Simulation summary

SiHI2(ads) → SiI2(ads) + H(ads) on tetragonal MoSi2(110) (Mo/Si termination) was studied in rev-vdW-DF2 (remark: this method missed its lab check), where its reaction barrier measured from the adsorbed reactant equals 0.86 eV.

BH2OC(CH3)(CHC(CH3)(O))* → acac* + BH2* on Rh(211) (acac: acetylacetonate) was studied in rev-vdW-DF2 (remark: this method missed its lab check; a lower, chelated state may have been missed), where its reaction barrier measured from the adsorbed reactant equals 0.86 eV.

Within RPBE//rev-vdW-DF2, the dissociation of adsorbed Ru(C2H5)Cl3 into adsorbed Ru(C2H4)Cl3 and H on the Al/Ru-terminated RuAl(110) surface is found to have a reaction barrier measured from the adsorbed reactant of 0.95 eV.

N2O* dissociating to NO* + N* on Ir(111) at 2.5 Me-amd/nm² (1.61 nm² cell, Me-amd: N,N'-dimethylacetamidinate) was studied in r2SCAN+rVV10//rev-vdW-DF2 (remark: the same calculation in rev-vdW-DF2 missed its lab check on clean surfaces' barriers; the barrier may be too high, as the path starts above the reactants' lowest state), where its reaction barrier measured from the adsorbed reactant equals 0.67 eV, its transition-state energy relative to the separately adsorbed products equals 1.84 eV and its transition-state energy referenced to the vapor-phase reactant equals -0.57 eV.

the reaction CH3* → CH2* + H* on Si-terminated NiSi2(111) precovered with 3.5 CH3 per nm² (1.15 nm² cell) was studied in optB88-vdW//rev-vdW-DF2 (remark: the same calculation in rev-vdW-DF2 missed its lab check on clean surfaces' barriers), where its reaction barrier measured from the adsorbed reactant equals 1.74 eV, its transition-state energy relative to the separately adsorbed products equals 0.86 eV and its TS energy shift, covered minus clean surface, gas-referenced equals -0.03 eV.

the loss of one F atom from adsorbed RuOF4 to the Ru(0001) surface, leaving RuOF3* and F*, at an aluminum precoverage of 13.8 atoms per nm² (supercell area of 1.02 nm²) was studied in rev-vdW-DF2 (remark: this method missed its lab check on clean surfaces' barriers; an adsorbed state may be short-lived; it may split as it lands; further bonds break past the saddle), where its reaction barrier measured from the adsorbed reactant equals 0.21 eV.

Within RPBE//rev-vdW-DF2, the reaction cyclo[C(CH2CH3)(Si)CHCHCHCH]* → (EtCp)* + Si* on Co/Si-terminated CoSi2(110) is found to have a reaction barrier measured from the adsorbed reactant of 0.78 eV.

Within optB88-vdW//rev-vdW-DF2, SiH3N(CH3)2* → SiH2N(CH3)2* + H* on O-precovered, Si-terminated tetragonal WSi2(112) (12.9 O/nm²) (supercell area of 1.24 nm²) (remark: the same calculation in rev-vdW-DF2 missed its lab check on clean surfaces' barriers; the surface itself rearranges; may include a further rebuilding of the surface) is found to have a reaction barrier measured from the adsorbed reactant of 1.35 eV and a TS energy shift, covered minus clean surface, gas-referenced of 0.64 eV.

SiH3Cl(ads) → SiH2Cl(ads) + H(ads) over Cp-precovered (1.9 per nm²) Co/Si-terminated CoSi(100) (supercell area of 1.56 nm²) was studied in optB88-vdW//rev-vdW-DF2 (remark: the same calculation in rev-vdW-DF2 missed its lab check on clean surfaces' barriers; it may split as it lands), where its reaction barrier measured from the adsorbed reactant equals 0.48 eV.

Within RPBE//rev-vdW-DF2, the splitting of CHCCHCC* into CHCC* and CHC* on the NiAl(100) surface with aluminum as the outermost layer (remark: the barrier may be too low, as DFT didn't follow the whole path) is found to have a reaction barrier measured from the adsorbed reactant of 1.58 eV.

the reaction Al(C2H5)I2* → AlI2* + C2H5* on Al-terminated D0₂₃-ZrAl3(110) was studied in rev-vdW-DF2 (remark: this method missed its lab check; the saddle has no imaginary mode on a rigid slab), where its reaction barrier measured from the adsorbed reactant equals 0.23 eV and its transition-state energy referenced to the vapor-phase reactant equals -1.97 eV.

the reaction Cu(dmap)2* → Cu(CH3N(CH3)CH2CH(CH2)O)(dmap)* + H* on Al-terminated θ-CuAl2(001) (dmap: 1-dimethylamino-2-propoxide) was studied in optB88-vdW//rev-vdW-DF2 (remark: the same calculation in rev-vdW-DF2 missed its lab check; a bond is so stretched that an adsorbate may be little more than its pieces), where its reaction barrier measured from the adsorbed reactant equals 1.85 eV.